Simulation summary

| Formula | Symmetry | Functional | DD-r2SCANH minimum direct gap minus fundamental gap [eV] |
|---|---|---|---|
| calcium tetraborate | Pnma, orthorhombic | DD-r²SCANH | 0.28 |